DFT results

formula  space group  theory  result
intermetallic TaNi$_{4}$Pt  F$\bar{4}$3m  r²SCAN  magnetization 0.14 T; DOS spin polarization at E$_{F}$ -13 %
rubidium sodium protactinium sulfide RbNaPa$_{2}$S$_{5}$  I4/mcm  r2SCAN+rVV10  magnetization 0.11 T; DOS spin polarization at E$_{F}$ 98 %
intermetallic La$_{4}$Ag$_{2}$InGa  R$\bar{3}$m  r²SCAN  magnetization 0.033 T; DOS spin polarization at E$_{F}$ 34 %
Ba7Fe7F34  C2/m  r2SCAN+U  magnetization 0.096 T